Computed values

tetragonal LaFeAl<sub>2</sub>O<sub>6</sub> (I-42m) by SCAN (remark: not the ground state) → largest spin moment on one atom 4.040 μB
tetragonal YErV<sub>2</sub>O<sub>8</sub> (I-4) by TPSS → largest spin moment on one atom 2.826 μB